First-principles data

Within r²SCAN+rVV10, the etch step (*O)3Si(CH3) + HCl(g) → (*O)3SiCl + CH4(g) (HCl replacing CH3) on α-cristobalite SiO2(101) with 4.9 single silanols per nm² (1.63 nm² cell) (remark: this method missed its lab check on barriers) is found to have an E(TS) − E(adsorbed reactants) of 1.94 eV, a ΔE_TS vs. isolated reactants of 1.54 eV and a reverse barrier height measured from the adsorbed product state of 2.54 eV.

The reaction F* + H* → HF(g) (recombinative desorption) at two bonded surface atoms (Si-F and Si-H) on Si(110) surface with its remaining dangling bonds terminated by H (slab model with a 1.25 nm² lateral cell) was studied in HSE06-D3(BJ)//r²SCAN+rVV10 (remark: r2SCAN+rVV10 missed its lab check on barriers), where its activation energy equals 3.01 eV, its activation energy of the reverse reaction starting from the adsorbed products equals 0.17 eV and its maximum uphill energy along the full pathway through desorption, from any state to any later one equals 3.08 eV.